Computed values

## cubic CrSr2SbO6
DFT-PBE results
ρ_calc: 5.86 g/cc
decomposition energy (negative if stable): 76 meV atom⁻¹
cohesive energy (E_coh): 5.08 eV/atom

## trigonal Fe2NaF6 in #149
r2SCAN+U results
calculated smallest direct band-gap energy Eg,dir: 0.98 eV

## triclinic V2CrO7 in #2
DFT (r2SCAN) results
remark: the magnetic order is undecided
net spin moment: 0.20 μ_B/atom

## orthorhombic Fe4YSi2 in #58
DFT (r2SCAN) results
formation energy from the elements: -0.39 eV/atom

## BaRh2Sb2 in I4/mmm
r2SCAN+rVV10 results
ρ_calc: 7.95 g/cc
decomposition energy (negative if stable): -23 meV atom⁻¹
cohesive energy (E_coh): 4.66 eV/atom
density of states at the Fermi energy: 0.68 per eV per atom

## orthorhombic LiHS·H2O in #31
optB86b-vdW results
formation energy from the elements: -0.90 eV/atom

## monoclinic SnCuLa2O6 in #14
r2SCAN+rVV10 results
formation energy from the elements: -2.68 eV/atom

## orthorhombic TiNaCl3 in #62
a test of r2SCAN+U+rVV10's magnetic order (no splitting calculated) results
average altermagnetic splitting ⟨ΔE⟩ from HSE06: 0.000 eV

## LuSF in P213
DFT-PBE results
calculated bandgap: 4.24 eV

## rhombohedral dysprosium oxide (Dy2O3) in #167
hybrid DFT (HSE06) results
remark: 4f levels left out
calculated smallest direct band-gap energy Eg,dir: 6.13 eV
measured: Dy2O3 (Ia-3): band gap = 5.0 eV

## MnSbF8 in Cmmm
r2SCAN+U+rVV10 results
net spin moment: 0.00 μ_B/atom

## tetragonal CoLiSi in #129
DFT-PBEsol results
cell volume per atom: 13.7 Å³ per atom

## AgNiF4 in P21/c
hybrid DFT (HSE06) results
calculated bandgap: 2.37 eV

## rhombohedral Mn4Mg3O8 in #166
r2SCAN+rVV10 results
calculated bandgap: 1.00 eV

## monoclinic BeMn2Li3P3 in #8
r2SCAN+rVV10 results
formation energy from the elements: -0.67 eV/atom

## rhombohedral UThN2 in #166
DFT (r2SCAN) results
cell volume per atom: 15.9 Å³ per atom